First-principles data

bond-breaking step NH₃* → NH₂* + hydrogen adatom on ruthenium (0001) with a preadsorbed C₂H₅ density of 5.9 nm⁻², slab area 1.02 × 10⁻¹⁴ cm² per cell | harmonic transition-state theory on r2SCAN+rVV10//rev-vdW-DF2 (remark: the same calculation in rev-vdW-DF2 missed its lab check on clean surfaces' barriers) | lg(k_fwd/s⁻¹) at 200 °C: 2.2 | lg(k_fwd/s⁻¹) at 300 °C: 4.1 | lg(k_fwd/s⁻¹) at 400 °C: 5.5 | log10 of the backward rate constant in site⁻¹ s⁻¹ at 300 °C and unit coverages: 2.1 | log₁₀ of the reaction probability per gas-surface collision at 300 °C, without blocking by the layer: -7.3
surface reaction Rh(CH₂CHCH₂)₃_ads → Rh(CH₂CHCH₂)₂(CH₂CHCH)_ads + H_ads on Rh(211) with 7.9 × 10¹⁴ cm⁻² of preadsorbed O, slab area 1.78 × 10⁻¹⁴ cm² per cell | harmonic transition-state theory on optB88-vdW//rev-vdW-DF2 (remark: the same calculation in rev-vdW-DF2 missed its lab check on clean surfaces' barriers; may be too fast, as any rise to the separated fragments isn't counted) | lg(k_fwd/s⁻¹) at 200 °C: 8.9 | lg(k_fwd/s⁻¹) at 300 °C: 9.6 | lg(k_fwd/s⁻¹) at 400 °C: 10.1 | log₁₀ of the reaction probability per gas-surface collision at 300 °C, without blocking by the layer: 0.0
reaction Zn(C2H5)2* → Zn(C2H5)* + C2H5* on Ir(111) precovered with 1.9 hfac per nm², 1.61 nm² cell, hfac: hexafluoroacetylacetonate | harmonic transition-state theory on rev-vdW-DF2 (remark: this method missed its lab check on clean surfaces' barriers; may be too fast, as any rise to the separated fragments isn't counted; further bonds break past the saddle) | lg(k_fwd/s⁻¹) at 200 °C: 12.2 | lg(k_fwd/s⁻¹) at 300 °C: 12.2 | lg(k_fwd/s⁻¹) at 400 °C: 12.2 | log₁₀ of the reaction probability per gas-surface collision at 300 °C, without blocking by the layer: 0.0